DFT results

## freestanding (011)-oriented monoclinic Hf₀.₅Zr₀.₅O₂ (P21/c) thin film with a thickness of 8 cation layers, Hf and Zr in alternate planes, at -1.5% biaxial strain, bare
one-shot HSE06 on r²SCAN+rVV10 orbitals and geometries results
remark: not checked against measurements
surface energy σ (mean of both faces, relative to the equally strained crystal): 1.57 J/m²
excess energy over the strain-free bulk monoclinic polymorph (P21/c): 467.6 meV per cation
relative energy of the identically strained bulk counterpart (unstrained monoclinic P21/c bulk taken as zero): 21.1 meV per cation